With r2SCAN, we obtain for TaHgS2 (Pbcm) (wavelength: 835, thickness: 10) an absolute reflectance anisotropy between polarizations at 835 nm of 65 points.